Calculated properties

With HSE06 on r2SCAN geometries, we obtain for an In atom (bonded to 6 O at 2.08 to 2.37 Å) in amorphous InGaZnO4 (cooled at 270 K/ps) (defect-free, quenched sample 5) (remark: such values missed their lab check, which had only other elements; a learned potential made the glass; the sign means little, as η is near 1) a ¹¹⁵In quadrupolar coupling constant C_Q of -136 MHz.